Calculated properties

InMn2Ni4Sn (R-3m) by r2SCAN → formation energy from the elements -0.23 eV atom⁻¹
orthorhombic lithium magnesium nitride by r2SCANh → formation energy from the elements -0.78 eV atom⁻¹
CoGeNa2O4 (Pc) by PBE → formation energy from the elements -1.49 eV atom⁻¹
Nd3Tm3AuBi2 (P-62m) by r2SCAN → formation energy from the elements -0.80 eV atom⁻¹
HgPt(CN)2 (I4/mmm) by r2SCAN+rVV10 → formation energy from the elements 0.47 eV atom⁻¹
InPS4 (I-4) by PBE → formation energy from the elements -0.38 eV atom⁻¹
Al2GaP3 (Cmc21) by r2SCANh → formation energy from the elements -0.69 eV atom⁻¹
barium metagermanate (BaGeO3) (P63mc), spin-paired calculation by r2SCAN+U+rVV10 → formation energy from the elements -2.50 eV atom⁻¹
Ba2Cs3O11Pa3 (P4/mmm) by r2SCAN → formation energy from the elements -3.20 eV atom⁻¹
BeMnF4 (Pnma) by r2SCAN+U → formation energy from the elements -3.21 eV atom⁻¹
SrOs2Si2 (I4/mmm), no spin by r2SCAN → formation energy from the elements -0.53 eV atom⁻¹
Be3P2 (I-42d) by BEEF-vdW → formation energy from the elements -0.27 eV atom⁻¹
Pt3Sb2Ti3Zn (P3m1) by r2SCAN → formation energy from the elements -0.81 eV atom⁻¹
ClF5Sc2 (P2/m) by r2SCAN+rVV10 → formation energy from the elements -3.95 eV atom⁻¹
ClCr (Cmcm) by r2SCAN+U → formation energy from the elements -0.55 eV atom⁻¹
HfO3Rb2 (C2/m) by r2SCAN+rVV10 → formation energy from the elements -2.66 eV atom⁻¹
BTa3Te4W (Ima2), spin-paired calculation by r2SCAN+rVV10 → formation energy from the elements -0.44 eV atom⁻¹
dilanthanum tritelluride (La2Te3) (R-3c) by r2SCAN+D4 → formation energy from the elements -1.82 eV atom⁻¹ [measured: La2Te3 (I-43d): formation enthalpy = -724 kJ/mol (298 K)]
BiPtTe (P3m1) by r2SCAN → formation energy from the elements -0.36 eV atom⁻¹
Cu4S4Ti (I-42m) by r2SCAN → formation energy from the elements -0.74 eV atom⁻¹
AgK2S4V (Fddd) by PBE → formation energy from the elements -0.97 eV atom⁻¹
Ge2Mn2Ni (Pnma) by r2SCAN → formation energy from the elements -0.22 eV atom⁻¹
bismuth(III) chloride (BiCl3) (P-1) by r2SCAN+D4 → formation energy from the elements -1.19 eV atom⁻¹ [measured: BiCl3 (phase not stated): formation enthalpy = -379.1 kJ/mol (298 K)]
Ga2Ru2Y (I4/mmm) by r2SCAN → formation energy from the elements -0.45 eV atom⁻¹